crystal, space group, system, method, remark, result
BaTiTa₂O₈, "C2/m, No. 12", on the lattice of BaTiV2O8, MS0, -, computed electronic band gap 3.56 eV
Al3P2As, I-4m2, at 1 GPa, HSE06, -, computed electronic band gap 2.16 eV
Cd₃Zn₂Te₅, "R3m, No. 160", -1.5% uniaxial strain along [11-20], PBEsol, without LO-TO splitting, highest-frequency Γ mode without LO–TO splitting 187 cm⁻¹
NiAuSn, "I4/mmm, No. 139", -, rev-vdW-DF2, -, average DOS within approximately ±0.2 eV of the Fermi level 0.664 states/eV per atom
CoNi₃Te₈, "R3̄, No. 148", -, PBEsol, -, cell volume per atom 20.7 Å³/atom
Mg3PtZn2, P4/mmm, -, r²SCAN+SOC, -, enthalpy of formation -0.35 eV per atom
CaAgCuSi2, F222, -, HSE06, -, cell volume per atom 17.8 Å³/atom
LiSrCuCl₆, "P312, No. 149", -, PBEsol+DMFT, -, maximum long-time d-shell magnetic moment in the paramagnetic phase 0.638 Bohr magnetons; highest instantaneous on-site magnetic moment of the d electrons 0.934 Bohr magnetons; quasiparticle mass renormalisation 1.763